First-principles data

[hybrid DFT (HSE06)] HfTa2Nb2, (0001) film, about 10 Å thick (on the ordered crystal's own axes), with V for the outermost Ta (remark: doubtful: the result may owe much to the strain of another method's geometry): work function = 4.23 eV
[hybrid DFT (HSE06)] Ba2MgAu (P4/mmm, No. 123), (110) surface, 8.5 Å thick: work function = 2.39 eV
[DFT-PBEsol] NbCoAl (Pnma, No. 62), (100) surface, 9.0 Å thick: work function = 4.35 eV
[DFT (r2SCAN)] Ba2CuZn (P6_3/mmc, No. 194), (10-11) surface, 11.2 Å thick: work function = 2.22 eV
[HSE12s] Mg3YCu3, (0001) slab, ≈9-Å-thick layer with the outermost Mg substituted by Cd, indices in the ordered crystal's lattice basis: work function = 3.76 eV
[r²SCAN+SOC] TaPd2 (Immm), (100) surface, 7.1 Å film: work function = 4.46 eV
[hybrid DFT (HSE06)] Ti5Pt4Pd (P4/mmm, No. 123), (110) surface, 3.9 Å thick: work function = 4.07 eV
[DFT-PBEsol] Ti2MoAu (Fm-3m), (110) surface, 4.5 Å film: work function = 4.45 eV
[DFT (r2SCAN)] BaCuAs (I41md), (100) surface, 6.6 Å film: work function = 3.19 eV
[BEEF-vdW] ZrTaW2C4 (P2_1/m, No. 11), (100) surface, 11.9 Å thick: work function = 4.97 eV
[DFT (LDA)] MnRh2Ga (Fm-3m, No. 225), (110) surface, 8.4 Å thick: work function = 4.78 eV
[DFT (LDA)] CrCo (Pmma, No. 51), (001) surface, 17.2 Å thick: work function = 4.66 eV
[DFT-PBEsol] YPd2Zn4 (P42/mnm), (100) surface, 7.3 Å film: work function = 4.16 eV
[DFT (r2SCAN)] WMoGe4, (110) slab, roughly 9 Å in thickness, outermost Mo sites occupied by V (remark: doubtful): work function = 4.28 eV
[DFT-PBEsol] dimanganese boride (Mn2B) (I4/mcm, No. 140), (101) surface, 7.9 Å thick (remark: doubtful): work function = 4.24 eV
[BEEF-vdW] MgHfAs2 (R3m, No. 160), (11-20) surface, 5.7 Å thick: work function = 4.69 eV
[DFT (r2SCAN)] RhPd8 (I4/mmm, No. 139), (100) surface, 8.2 Å thick: work function = 4.77 eV
[TASK] NbW2S5Te, neutral S vacancy (site 4 of 5) in a sheet, 27-atom cell (remark: doubtful): work function = 4.78 eV
[SG4] Zr2NiGe2 (C2/m, No. 12), (010) surface, 7.9 Å thick: work function = 4.05 eV
[DFT-PBEsol] InSnBi, (100) slab, roughly 9 Å in thickness, outermost In sites occupied by Au: work function = 4.32 eV
[hybrid DFT (HSE06)] Au2In3 (P63/mmc), (0001) surface, 19.9 Å film: work function = 3.80 eV
[AM05] V3Zn2N (P4_132, No. 213), (001) surface, 9.7 Å thick: work function = 3.38 eV
[DFT (r2SCAN)] TaNbWMo3 (P2_1/m, No. 11), (001) surface, 8.5 Å thick: work function = 4.08 eV
[r²SCAN+SOC] MgPtAs (F-43m), (110) surface, 12.8 Å film: work function = 4.23 eV